crystal; system; functional; remark; vertical electron photoionization energy of the defect in charge state -4 [eV]
monoclinic HfO₂; gold at the hafnium position, net spin 0 μB at charge -3 and 1 μB at charge -4; hybrid DFT (HSE06); "it has rearranged away from the named sites; one charge is never the lowest (negative U); such energies were too low in their lab check"; 2.18